First-principles data

Within DFT (r2SCAN), an O atom (bonded to 1 In, 1 Ga and 1 Zn; 2.98 Å from the defect) at an O vacancy (charge 0; the missing O was bonded to 2 In and 1 Ga; nearest metals In at 1.5 Å, Ga at 1.9 Å, Zn at 3.0 Å, In at 3.1 Å and Ga at 3.4 Å) in amorphous InGaZnO₄ with a low mass density of 4.75 g cm⁻³ (remark: not checked against measurements; a learned potential made the glass; includes a lasting rearrangement of the glass; with the core hole its sign may differ) is found to have an O 1s binding energy shift in the initial-state approximation, relative to the O mean in the pristine film of 0.26 eV and a change in the atom's initial-state O 1s binding energy on introducing the defect of -0.26 eV.